First-principles data

Within LC-ωPBE-D3(BJ)/SMD//B3LYP-D4, the aqueous Si(OH)2F-H + F⁻ reaction (Si–H scission) (associative attack at 1 molar etchant, with 3 more water molecules included explicitly) (remark: this method missed its lab check) is found to have a Gibbs energy of the product complex relative to the separated reactants (25 °C) of -78.5 kJ/mol.
H3PO4-induced Si–F bond rupture in SiF3-F in aqueous media (associative attack at 1 molar etchant, with 3 more water molecules included explicitly) was studied in r²SCAN-D4/SMD//B3LYP-D4 (remark: this method missed its lab check), where its Gibbs energy of the product complex relative to the separated reactants (25 °C) equals 10.9 kJ/mol.
the rupture of the Si–N linkage of Si(NHSiH3)2F-NHSiH3, a molecular model of silicon nitride, by F⁻ together with NH4⁺ in aqueous medium (3 extra explicit H2O, [preassociated etchant] = 1 M, associative mechanism) was studied in ωB97M-V/SMD//B3LYP-D4 (remark: this method missed its lab check), where its Gibbs energy of the product complex relative to the separated reactants (25 °C) equals -26.1 kJ/mol.
the aqueous cleavage of the Si-N bond of Si(NH2)2F-NHSiH3 (a cluster model of silicon nitride) by acetic acid (associative attack at 1 molar etchant, with 3 more water molecules included explicitly) was studied in PBE0-D3(BJ)/SMD//B3LYP-D4 (remark: this method missed its lab check), where its Gibbs energy of the product complex relative to the separated reactants (25 °C) equals -41.2 kJ/mol.